Simulation summary

Compound & Space group & Method & Remark & Excess enthalpy over a mechanical mixture of Cmc21 Si$_{2}$N$_{2}$O and Cmc21 Ge$_{2}$N$_{2}$O [meV/atom] \\
\hline
SiGe$_{3}$N$_{4}$O$_{2}$ & No. 1 & DFT (LDA) & - & -1.387 \\
Si3GeN4O2 & P1 & PBE+D3 & doubtful: it includes the strain energy of another functional's geometry & 2.842 \\
SiGeN$_{2}$O & No. 4 & SevenNet-l3i5 (machine-learned potential) & - & 10.44 \\